DFT results

| Formula | Space group | System | Theory | Remark | Result | measured |
|---|---|---|---|---|---|---|
| CaPb3Te4 | R-3m | - | r2SCAN+rVV10 | - | density 7.20 g/cm³; energy above competing phases 15 meV/atom; cohesive energy 3.53 eV/atom | - |
| tetragonal MgCdSn2P4 (110) | I-4 | - | r2SCAN meta-GGA | - | surface energy 0.8 J/m2 | - |
| 211 MAX phase Nb2AlC (10-10) | - | - | the study of adsorption in HSE06+D4 (starting from r2SCAN's structures) | - | adsorption energy of O by HSE06+D4 -2.25 eV | - |
| orthorhombic PtSnO4 | Cmmm | neutral oxygen vacancy | HSE06 hybrid DFT | - | change of the net moment by a vacancy 0.00 μB | - |
| orthorhombic Nd3N2SeBr | Pnma | - | r2SCAN+D4 | - | bulk modulus 47 GPa | - |
| NaSc(SO4)2 | C2/m | - | r2SCAN+rVV10 | - | volume 13 Å³/atom | - |
| monoclinic C2SO4F4 (001) | P2_1/c | - | r2SCAN+rVV10 | - | surface energy 0.1 J/m2 | - |
| monoclinic LuTiTaO6 | P2_1/c | - | r2SCAN (on a learned potential's structures, which DFT didn't relax again where its forces were small, with any size correction from that potential's own relaxations) | here with no correction for the supercell's size | migration barrier for interstitial H along the easiest path 0.597 eV | - |
| hexagonal BaPt3Ga2 | P6/mmm | neutral barium vacancy | r2SCAN meta-GGA | - | change of the net moment by a vacancy 0.00 μB | - |
| cubic Li6MnCl8 | Fm-3m | - | r2SCAN+U | - | volume 18 Å³/atom | - |
| tetragonal MgPt5P (113) | P4/mmm | - | r2SCAN meta-GGA | - | surface energy 1.7 J/m2 | - |
| AlTi4N3 | P63/mmc | - | r2SCAN meta-GGA | - | surface energy of the lowest termination of the easiest face 1.92 J/m²; work function of the lowest termination of the easiest face 3.48 eV | - |
| orthorhombic Y2IrGe | Amm2 | - | r2SCAN meta-GGA | - | shear modulus 36 GPa; Young's modulus 97 GPa | - |
| monoclinic CdZn2Se3 | Cc | - | r2SCAN+rVV10 | - | density 5.47 g/cm³; energy above competing phases 6 meV/atom; cohesive energy 2.91 eV/atom | - |
| ordered inverse spinel zinc orthostannate | P4_322 | - | HSE06 hybrid DFT | - | calculated least direct gap 3.26 eV; calculated band gap with spin-orbit coupling 3.26 eV | - |
| rhombohedral Ba7CaMn4Fe4O24 | R3m | - | r2SCAN meta-GGA | - | volume 12 Å³/atom | - |
| rhombohedral Y8C3O | R-3m | - | rev-vdW-DF2 | - | density 4.87 g/cm³; energy above competing phases 15 meV/atom; states at Fermi level 0.82 per eV per atom | - |
| Rh3Te4 | C2/m | - | r2SCAN+rVV10 | - | energy of formation -0.4 eV/atom | - |
| TiNi3-type ThPd3 | P63/mmc | (20-21) surface | r2SCAN meta-GGA | - | surface energy 1.5 J/m2 | - |
| tetragonal Cr3GaN (110) | P-4m2 | - | r2SCAN meta-GGA | - | work function 4.2 eV | - |
| monoclinic Be2Sn2As3P (101) | C2 | - | r2SCAN meta-GGA | on (101), nearest to As and Sn | barrier to splitting gaseous H2 in r2SCAN 0.244 eV; transition-state energy for splitting H2 in r2SCAN 0.24 eV | - |
| monoclinic SrRh3Sb2 | C2/m | - | GGA-PBEsol | - | net moment 0.0 μB/atom | - |
| tetragonal In2AsP | P-4m2 | interstitial sulfur | the study of a defect (r2SCAN+rVV10, against HSE06's band edges) | - | defect's formation energy in mid-gap, under the growth that favours it 1.96 eV; interstitial's formation energy in mid-gap, from its element 1.15 eV | - |
| 1T-tantalum disulfide | - | - | rev-vdW-DF2 | - | density 7.08 g/cm³; energy above competing phases 20 meV/atom; states at Fermi level 0.50 per eV per atom | density 7.1 g/cm³ (1s, pycnometry) |